Task: estimate the a fit to the RPA's screening (on r2SCAN's bands) result for Li<sub>2</sub>Ag<sub>8</sub>Be<sub>5</sub>Ge<sub>4</sub>SiS<sub>20</sub> (space group No. 82).
Answer: screening wavenumber 1.27 Å⁻¹

Q: What does r2SCAN give for RbAgZrTe2S (space group P21/m)?
A: The theoretical density is 5.33 g/cm^3, the ΔE vs. competing phases is -11 meV/atom and the cohesive energy (E<sub>coh</sub>) is 3.95 eV per atom.